DFT results

[DFT-r2SCAN] As₂CaCuY in P6₃mc: rigidity modulus = 48 GPa, Young modulus = 119 GPa
[r2SCAN+rVV10] ordered TeBr₀.₅Cl₀.₅(201̄) slab in C2/m: γ_surf = 0.14 J/m²
[r2SCAN+rVV10] CdN₂Si in Pna2₁: magnetic moment per atom = 0.00 μB per atom
[r2SCAN, from the Fermi surface] anti-CdI2-type CTa₂: average plasma frequency ω_p = 3.87 eV
[an optimally tuned hybrid with spin-orbit coupling] F₅InMg in C2/c: calculated bandgap = 10.45 eV
[Ziman's formula (on r2SCAN's electron-phonon coupling, with PBEsol's spin-orbit correction)] IrAuIn4 in P4/mmm: temperature coefficient of the phonon-limited resistivity at 300 K (r2SCAN, with any spin-orbit correction) = 0.345 % per K
[Boltzmann equation in PET-MAD, on a structure that the potential relaxed and DFT didn't] O₂SY₂ in P3̄m1, temperature: 600: off-diagonal fraction κ_OD/κ_L at 600 K (phonon Boltzmann transport, MLFF) = 3.29 %, Γ_4ph/Γ_total of heat-carrying modes (600 K, BTE, ML potential) = 7.8 %, phonon mean free path at 50% cumulative lattice thermal conductivity at 600 K (BTE, machine-learning potential) = 18.2 nm, lattice contribution to the a-axis thermal conductivity at 600 K (MLFF + BTE) = 7.18 W/(m K), MLIP-based phonon thermal conductivity in the b direction at 600 K from Boltzmann transport theory = 7.18 W/(m K), κ_L along c at 600 K (MLIP-BTE) = 5.08 W/(m K)
[r2SCAN+rVV10] S₅Sn₆ in C2/m: cell volume per atom = 24.4 Å³/atom
[DFT-r2SCAN] CuRhSm₂ in P2₁/m (remark: 4f moments left out): magnetic moment per atom = 0.00 μB per atom
[a fit to the RPA's screening (on r2SCAN's bands)] MoO₆Y₂ in P2/c: range-separation parameter = 1.43 Å⁻¹
[DFT-r2SCAN] dolomite-type B₂MgO₆Sn: magnetic moment per atom = 0.00 μB per atom
[DFT-r2SCAN] wurtzite GaN in P63mc: volumetric mass density = 6.11 g/cm3, energy above the convex hull of competing phases = -646 meV atom⁻¹, cohesive energy E_c = 4.47 eV atom⁻¹ [measured: density 6.15 g/cm³ (298 K), cohesive energy 4.48 eV per atom (wurtzite)]